First-principles data

HSEsol predicts that hexagonal Zn8Mg12SrBa in P-6m2, #187 has a mixing enthalpy with respect to P-6m2 BaMg6Zn4 and P-6m2 SrMg6Zn4 of -0.477 meV atom⁻¹.